DFT results

CdGaPS in R3m, Mg on Ga's site, in the growth that favours it most; r²SCAN with HSE06 band edges; defect formation enthalpy with the Fermi energy at midgap: 0.97 eV